| crystal | space group | system | theory | remark | result | measured |
|---|---|---|---|---|---|---|
| Sc1 Y1 | P-6m2 | -1.2% (0001) biaxial strain | GGA-PBE | without LO-TO splitting | top zone-centre optical mode 182 1/cm | - |
| rutile TiO2 | - | - | SCAN | - | elastic stiffness coefficient c33 502.2 GPa; elastic stiffness coefficient c44 116.4 GPa; Poisson's ratio (Hill) 0.301; polycrystalline longitudinal sound velocity 9.477 km/s; transverse elastic wave velocity in the polycrystal 5.060 km/s; θD from the mean sound velocity 770.7 K | C33 = 479 GPa (rutile, single crystal), C44 = 124.4 GPa (rutile, single crystal, 298 K, adiabatic), Poisson's ratio = 0.28 (296 K, purity 99.6%, sample density 4.01 g/cm3), longitudinal speed of sound = 9.26 km/s (rutile, polycrystal, Hill average from single-crystal data), transverse speed of sound = 5.15 km/s (rutile, polycrystal), Debye temperature = 760 K (rutile) |
| CrN | I4/mmm | at 10 GPa | r²SCAN | - | net magnetic moment μ 0.00 μ_B/atom | - |
| Al2 Ga4 P3 Sb3 | Pmm2 | - | MACE-MPA-0+D3(BJ) (machine-learned potential) | - | lowest optical phonon frequency at Γ (imaginary shown as negative) 47.80 1/cm | - |